Simulation summary

DFT (LDA) predicts that Al (aluminium) in Fm3̄m, No. 225 (remark: doubtful: it includes the strain energy of another functional's geometry) has an energy relative to the Pm3̄n phase of -78.97 meV atom⁻¹.

DFT (LDA) predicts that Ti₃Ir in P4/mmm, No. 123 (remark: doubtful: it includes the strain energy of another functional's geometry) has an energy relative to the Pm3̄n phase of 57.53 meV atom⁻¹.

AM05 predicts that Ta (tantalum metal) in Im3̄m, No. 229 (remark: doubtful: it includes the strain energy of another functional's geometry) has an energy relative to the Pm3̄n phase of -39.59 meV atom⁻¹.

EAM (force field) gives Co (cobalt metal) in Im3̄m, No. 229 an energy relative to the Pm3̄n phase of -100.2 meV atom⁻¹.

GFN1-xTB (tight binding) predicts that α-wolfram has an energy relative to the Pm3̄n phase of -204.4 meV atom⁻¹.